* CuInSi2As4 (I-4), temperature: 300: self-consistent phonons (a learned potential corrected by r2SCAN, on DFT's structure as the potential relaxed it when warm) minimum static SCPH frequency in the supercell at 300 K with a machine-learned potential corrected to r2SCAN 43 cm⁻¹, lowest static phonon frequency among unit-cell-doubling modes at 300 K from SCPH using an r²SCAN-corrected interatomic potential 56 cm⁻¹, static frequency of the lowest Γ-point optical phonon at 300 K from SCPH with an r2SCAN-corrected potential 69 cm⁻¹, lowest optical phonon frequency at q = 0 in the static limit, if the mode is polar, at 300 K from SCPH with a machine-learned potential corrected to r2SCAN 69 cm⁻¹, anharmonicity score σ^A at 300 K from SCPH using an r2SCAN-corrected MLIP 0.20, V(300 K) from SCPH with an ML potential corrected to r²SCAN 22.42 Å³ per atom
* Rb2Li4Zn2Te7 (P2/m, No. 10): r2SCAN+rVV10 atomic volume 29.8 Å³ per atom
* cesium hexafluorotantalate (R-3, No. 148): DFT (r2SCAN) volumetric mass density 4.89 g/cm^3, ΔE vs. competing phases -64 meV atom⁻¹, cohesion energy 5.28 eV/atom
* Sr2MgWO6 (I4/m): DFT (r2SCAN) atomic volume 12.4 Å³ per atom